ωB97X-D3(BJ) predicts that a gas-phase intermediate on the protolysis route from PtF6 + HBr to PtBrF5 + HF (triplet, whose only reacting bonds are the old Pt-F and the new H-F) has a Pt-F internuclear distance for the bond broken in going from reactants to products of 2.13 angstrom, a Mayer bond order of the reaction's scissile Pt–F bond of 0.32, a H-Br internuclear distance for the bond broken in going from reactants to products of 4.98 angstrom, a Mayer bond order of the reaction's scissile H–Br bond of 0.00, a Pt–Br separation for the bond created by the reaction of 3.26 angstrom and a Mayer bond index of the Pt-Br bond that the reaction creates of 0.02.